Formula & Symmetry & Functional & DOS near E_F (about ±0.2 eV) [states/eV per atom] & Electron spin polarization in an energy window around E_F [%] & Largest atomic spin magnetic moment [Bohr magnetons] \\
\hline
Co2Ag2Cu3 & #12 & r2SCAN & 0.533 & -49.51 & 1.914 \\